First-principles data

tetragonal Tl2GaGe2Si2BO12 in I-4, #82
functional: r2SCAN
heat of formation: -2.17 eV per atom

FeCr3O6 in R3
functional: r2SCAN+U
incompressibility: 230 GPa

ZnAs2 in P41212, temperature: 600, bands: hse06, carriers: electrons, doping: 19
functional: perturbation theory (r2SCAN)
electronic contribution to the dielectric constant as entered in AMSET: 10.7

rhombohedral Co2CrRh3S8 in R-3m, #166
functional: r2SCAN+rVV10
cell volume per atom: 16.8 Å^3/atom